Q: What does SCAN give for La substituting for Sr in Sr2TiNbO6 (I4/m) (1 in 6)?
A: The density of states within about 0.4 eV of the Fermi level is 0.252 states/eV per atom.

Q: What does GFN1-xTB (tight binding) give for a sheet of WMoSe4?
A: The calculated band gap is 1.64 eV.

Q: What does DFT-LDA give for pyrite-type SnO2 (remark: doubtful: it includes the strain energy of another functional's geometry)?
A: The formation energy is -1.93 eV/atom.
In experiments on SnO2 (tetragonal, P42/mnm), the formation enthalpy is -577.6 kJ/mol (298.15 K).

Task: estimate the MACE-MPA-0+D3(BJ) (machine-learned potential) result for a neutral oxygen vacancy (VO) (site 2 of 3) in GeSi2O6 (C2, no. 5) (36-atom cell, chemical potentials of the pure elements).
Answer: formation energy 5.99 eV